Calculated properties

HSE run on plumboselite (Pb3O2(SeO3)) finished: calculated band gap = 3.3 eV
HSE run on Pt4Si3P2S3 (R3) finished: calculated band gap = 1.9 eV
DD-r2SCANH with spin-orbit coupling run on FrAuO2 (Cmcm) finished: calculated band gap = 4.7 eV
r2SCAN+rVV10 run on antiperovskite La3InC finished: calculated band gap = 0.0 eV